{"compound": "ScZrTaO6", "space_group": "P4_2nm", "system": "-2.4% biaxial strain in the (001) plane", "method": "r2SCAN", "remark": "without LO-TO splitting", "top optical phonon [cm⁻¹]": 869}
{"compound": "CuGa2AsS2", "space_group": "I-4m2", "method": "PBEsol+D3(BJ)", "remark": "doubtful: the gap is so narrow that the bands may be crossed or inverted", "computed smallest direct gap [eV]": 0.090}
{"compound": "Cd4ZnS4Te", "space_group": "I-4m2", "method": "PBEsol", "energy of formation [eV per atom]": -0.59}
{"compound": "WMoSi", "space_group": "Pmmn", "method": "r2SCAN", "volume [Å³ per atom]": 14.9}
{"compound": "Ba4PBiO", "space_group": "I4mm", "method": "TASK", "computed band gap [eV]": 1.71}
{"compound": "AlGa3C2O2", "space_group": "Fmm2", "method": "HISS", "mean electron mass [electron masses]": 0.27}
{"compound": "NaLi2Sb", "space_group": "Fm-3m", "method": "PBE0-1/3", "remark": "doubtful: it includes the strain energy of another functional's geometry", "energy of mixing from Li3Sb and Na3Sb in the Fm-3m structure [meV/atom]": -27.62}
{"compound": "Al7PAs4Sb2", "space_group": "R3m", "method": "HSE06", "computed smallest direct gap [eV]": 1.500}